First-principles data

Ge2SbInTe5 [P3m1], P3m1 order with 10% unlike pairs; r2SCAN (remark: doubtful: it includes the strain energy of another functional's geometry); energy relative to the P3m1 order with 20% unlike pairs: 8.922 meV/atom
Zn4S2SeTe [P3m1], P3m1 order with 30% unlike pairs; Stillinger-Weber (force field); energy relative to the P3m1 order with 20% unlike pairs: 1.697 meV/atom
W2S3Te [P-3m1], P3m1 order with 5% unlike pairs; r2SCAN (remark: doubtful: it includes the strain energy of another functional's geometry); energy relative to the P3m1 order with 20% unlike pairs: 3.640 meV/atom
Cd4SSeTe2 [P3m1], P3m1 order with 40% unlike pairs; Stillinger-Weber (force field); energy relative to the P3m1 order with 20% unlike pairs: -0.040 meV/atom
MgZn4O5 (magnesium zinc oxide) [P3m1], P3m1 order with 10% unlike pairs; MACE-MPA-0 (machine-learned potential); energy relative to the P3m1 order with 20% unlike pairs: 1.194 meV/atom
Mg2CdZnTe4 (magnesium cadmium zinc telluride) [P3m1], P3m1 order with 10% unlike pairs; PBE (remark: doubtful: it includes the strain energy of another functional's geometry); energy relative to the P3m1 order with 20% unlike pairs: -0.797 meV/atom
MgCdZn2S4 (magnesium cadmium zinc sulfide) [P3m1], P3m1 order with 10% unlike pairs; PBEsol; energy relative to the P3m1 order with 20% unlike pairs: 1.123 meV/atom
Cd4HgSe5 (cadmium mercury selenide) [P3m1], P3m1 order with 10% unlike pairs; PBEsol; energy relative to the P3m1 order with 20% unlike pairs: -0.575 meV/atom
La2YLuO6 (lanthanum yttrium lutetium oxide) [P3m1], P3m1 order with 40% unlike pairs; BLYP (remark: doubtful: it includes the strain energy of another functional's geometry); energy relative to the P3m1 order with 20% unlike pairs: -18.24 meV/atom
SnGe5Si2 [P3m1], P3m1 order with 10% unlike pairs; PBEsol; energy relative to the P3m1 order with 20% unlike pairs: 0.222 meV/atom
1T-SnSSe, P3m1 order with 50% unlike pairs; PET-OMat-S+D3(BJ) (machine-learned potential); energy relative to the P3m1 order with 20% unlike pairs: 3.104 meV/atom
InGaAl2Sb4 [P3m1], P3m1 order with 40% unlike pairs; PBEsol; energy relative to the P3m1 order with 20% unlike pairs: -0.827 meV/atom
Nb2S3Se [P-6m2], P3m1 order with 15% unlike pairs; vdW-DF-C09 (remark: doubtful: it includes the strain energy of another functional's geometry); energy relative to the P3m1 order with 20% unlike pairs: 4.796 meV/atom
PbGe2SnTe5 [P3m1], P3m1 order with 10% unlike pairs; vdW-DF-cx (remark: doubtful: it includes the strain energy of another functional's geometry); energy relative to the P3m1 order with 20% unlike pairs: 4.884 meV/atom
Ge2SbGaTe5 [P3m1], P3m1 order with 30% unlike pairs; LDA (remark: doubtful: it includes the strain energy of another functional's geometry); energy relative to the P3m1 order with 20% unlike pairs: 5.018 meV/atom
CdHgZn2S4 (cadmium mercury zinc sulfide) [P3m1], P3m1 order with 10% unlike pairs; r2SCAN; energy relative to the P3m1 order with 20% unlike pairs: 0.176 meV/atom